Y2RhSn (space group P21/m); r²SCAN; interband imaginary permittivity ε″ at 3 eV: 12; interband imaginary permittivity ε″ at 5 eV: 6.9
CaRh2Zr (space group P4/mmm); r²SCAN; interband imaginary permittivity ε″ at 0.5 eV: 79; interband imaginary permittivity ε″ at 0.75 eV: 54; interband imaginary permittivity ε″ at 1 eV: 35; interband imaginary permittivity ε″ at 1.25 eV: 21; interband imaginary permittivity ε″ at 1.5 eV: 17; interband imaginary permittivity ε″ at 2 eV: 12